Crystal, Symmetry, Case, Method, Result
La2Pd4AlSn, #164, 119Sn Mössbauer spectrum, r2SCAN meta-GGA, isomer shift against CaSnO3 or SnO2 (Sn) 1.63 mm/s; quadrupole splitting (Sn) -0.60 mm/s; field gradient Vzz (Sn) 7.28 ×10²¹ V/m²; field gradient's asymmetry (Sn) 0.00
Cs2SnAs2Se9, #4, 119Sn Mössbauer spectrum, r2SCAN+rVV10, isomer shift against CaSnO3 or SnO2 (Sn) 1.63 mm/s; quadrupole splitting (Sn) 0.23 mm/s; field gradient Vzz (Sn) -2.76 ×10²¹ V/m²; field gradient's asymmetry (Sn) 0.02
Ti8VSn2, #71, 119Sn Mössbauer spectrum, r2SCAN meta-GGA, isomer shift against CaSnO3 or SnO2 (Sn) 1.52 mm/s; quadrupole splitting (Sn) -0.46 mm/s; field gradient Vzz (Sn) 5.04 ×10²¹ V/m²; field gradient's asymmetry (Sn) 0.77
Y2SnGe2, #127, 119Sn Mössbauer spectrum, r2SCAN meta-GGA, isomer shift against CaSnO3 or SnO2 (Sn) 2.44 mm/s; quadrupole splitting (Sn) 1.58 mm/s; field gradient Vzz (Sn) -19.1 ×10²¹ V/m²; field gradient's asymmetry (Sn) 0.00
Ba3ZrSn2O9, P-3m1, 119Sn Mössbauer spectrum, r2SCAN meta-GGA, isomer shift against CaSnO3 or SnO2 (Sn) 0.06 mm/s; quadrupole splitting (Sn) -0.02 mm/s; field gradient Vzz (Sn) 0.23 ×10²¹ V/m²; field gradient's asymmetry (Sn) 0.00
BaCuAgSn2, #119, 119Sn Mössbauer spectrum, r2SCAN meta-GGA, isomer shift against CaSnO3 or SnO2 (Sn) 1.99 mm/s; quadrupole splitting (Sn) -0.90 mm/s; field gradient Vzz (Sn) 10.9 ×10²¹ V/m²; field gradient's asymmetry (Sn) 0.05
YbPdSn, #189, 119Sn Mössbauer spectrum, r2SCAN meta-GGA, isomer shift against CaSnO3 or SnO2 (Sn) 1.84 mm/s; quadrupole splitting (Sn) 0.88 mm/s; field gradient Vzz (Sn) -10.6 ×10²¹ V/m²; field gradient's asymmetry (Sn) 0.11
HfFe4Sn, #216, 119Sn Mössbauer spectrum, r2SCAN meta-GGA, isomer shift against CaSnO3 or SnO2 (Sn) 1.32 mm/s; quadrupole splitting (Sn) 0.00 mm/s
Sn3TeS8, #166, 119Sn Mössbauer spectrum, r2SCAN+rVV10, isomer shift against CaSnO3 or SnO2 (Sn) 1.09 mm/s; quadrupole splitting (Sn) -0.11 mm/s; field gradient Vzz (Sn) 1.33 ×10²¹ V/m²; field gradient's asymmetry (Sn) 0.43
CoSnAs, Pmn21, 119Sn Mössbauer spectrum, r2SCAN meta-GGA, isomer shift against CaSnO3 or SnO2 (Sn) 2.21 mm/s; quadrupole splitting (Sn) 1.48 mm/s; field gradient Vzz (Sn) -17.8 ×10²¹ V/m²; field gradient's asymmetry (Sn) 0.08
YCuSnS3, #63, 119Sn Mössbauer spectrum, r2SCAN meta-GGA, isomer shift against CaSnO3 or SnO2 (Sn) 4.08 mm/s; quadrupole splitting (Sn) 0.37 mm/s; field gradient Vzz (Sn) -4.07 ×10²¹ V/m²; field gradient's asymmetry (Sn) 0.75
Rh2CoSn, #139, 119Sn Mössbauer spectrum, r2SCAN meta-GGA, isomer shift against CaSnO3 or SnO2 (Sn) 1.31 mm/s; quadrupole splitting (Sn) 0.13 mm/s; field gradient Vzz (Sn) -1.62 ×10²¹ V/m²; field gradient's asymmetry (Sn) 0.00
Y12Co6Sn, #204, 119Sn Mössbauer spectrum, r2SCAN meta-GGA, isomer shift against CaSnO3 or SnO2 (Sn) 1.67 mm/s; quadrupole splitting (Sn) 0.00 mm/s
K2SnS4, #12, 119Sn Mössbauer spectrum, r2SCAN+rVV10, isomer shift against CaSnO3 or SnO2 (Sn) 1.38 mm/s; quadrupole splitting (Sn) 1.41 mm/s; field gradient Vzz (Sn) -16.6 ×10²¹ V/m²; field gradient's asymmetry (Sn) 0.35
Na4Ca2SnP4, Cc, 119Sn Mössbauer spectrum, r2SCAN+rVV10, isomer shift against CaSnO3 or SnO2 (Sn) 1.41 mm/s; quadrupole splitting (Sn) 0.40 mm/s; field gradient Vzz (Sn) -4.23 ×10²¹ V/m²; field gradient's asymmetry (Sn) 0.90
ordered Sn0.25Ge0.75Te, #31, 119Sn Mössbauer spectrum, r2SCAN+rVV10, isomer shift against CaSnO3 or SnO2 (Sn) 3.36 mm/s; quadrupole splitting (Sn) 0.22 mm/s; field gradient Vzz (Sn) -2.36 ×10²¹ V/m²; field gradient's asymmetry (Sn) 0.84
HfSnBi, P4/nmm, 119Sn Mössbauer spectrum, r2SCAN+rVV10, isomer shift against CaSnO3 or SnO2 (Sn) 1.85 mm/s; quadrupole splitting (Sn) 1.66 mm/s; field gradient Vzz (Sn) -20.0 ×10²¹ V/m²; field gradient's asymmetry (Sn) 0.00
Sr2AgSn, #225, 119Sn Mössbauer spectrum, r2SCAN meta-GGA, isomer shift against CaSnO3 or SnO2 (Sn) 2.03 mm/s; quadrupole splitting (Sn) 0.00 mm/s
Ba4SrGa5Sn, #187, 119Sn Mössbauer spectrum, r2SCAN meta-GGA, isomer shift against CaSnO3 or SnO2 (Sn) 1.88 mm/s; quadrupole splitting (Sn) 0.10 mm/s; field gradient Vzz (Sn) -1.24 ×10²¹ V/m²; field gradient's asymmetry (Sn) 0.00
Ti5NbSn2, #139, 119Sn Mössbauer spectrum, r2SCAN meta-GGA, isomer shift against CaSnO3 or SnO2 (Sn) 1.48 mm/s; quadrupole splitting (Sn) -0.29 mm/s; field gradient Vzz (Sn) 3.08 ×10²¹ V/m²; field gradient's asymmetry (Sn) 0.90
HgNpSnBr6, #149, 119Sn Mössbauer spectrum, r2SCAN+rVV10, isomer shift against CaSnO3 or SnO2 (Sn) 4.15 mm/s; quadrupole splitting (Sn) -0.01 mm/s; field gradient Vzz (Sn) 0.159 ×10²¹ V/m²; field gradient's asymmetry (Sn) 0.00
Ca8ZnSn2, #12, 119Sn Mössbauer spectrum, r2SCAN meta-GGA, isomer shift against CaSnO3 or SnO2 (Sn) 1.84 mm/s; quadrupole splitting (Sn) -0.48 mm/s; field gradient Vzz (Sn) 5.28 ×10²¹ V/m²; field gradient's asymmetry (Sn) 0.79
Y2RuSnC, #123, 119Sn Mössbauer spectrum, r2SCAN meta-GGA, isomer shift against CaSnO3 or SnO2 (Sn) 2.02 mm/s; quadrupole splitting (Sn) 1.25 mm/s; field gradient Vzz (Sn) -15.1 ×10²¹ V/m²; field gradient's asymmetry (Sn) 0.00
Na3Tl3SnI8, #166, 119Sn Mössbauer spectrum, r2SCAN+rVV10, isomer shift against CaSnO3 or SnO2 (Sn) 4.07 mm/s; quadrupole splitting (Sn) -0.02 mm/s; field gradient Vzz (Sn) 0.25 ×10²¹ V/m²; field gradient's asymmetry (Sn) 0.00